Cl on O's site in amorphous In-Ga-Zn oxide (In:Ga:Zn = 2:1:2) was studied in DD-PBE0 (remark: a learned potential made the glass; not checked against measurements), where its standard deviation over sites of the reaction energy of filling the O vacancy (from ½Cl2, charge +2 when empty and +1 when filled, Fermi level at the conduction band minimum) equals 0.51 eV.
a single Cl-for-O substitution in an amorphous oxide with cation composition In:Ga:Zn = 1:1:2 was studied in r²SCAN (remark: a learned potential made the glass; not checked against measurements), where its standard deviation over sites of the reaction energy of filling the O vacancy (from ½Cl2, charge +2 when empty and +1 when filled, Fermi level at the conduction band minimum) equals 0.76 eV.